Simulation summary

Crystal	Case	Functional	Remark	Overall ΔE per removed atom [eV]
(100) surface of HfF4 with one extra HfF4 unit	reaction Hf* + 4 F* + 3 SiH4(g) → HfH3F(g) + 3 SiH3F(g) at the added Hf atom (originally bonded to 6 F), lateral cell area of 1.52 nm²	ωB97M-V//r2SCAN+rVV10	r2SCAN+rVV10 missed its lab check on which materials etch	5.39